With r2SCAN, we obtain for Sc2SeS2 (C2/m) a total magnetic moment per atom of 0.00 μ_B/atom.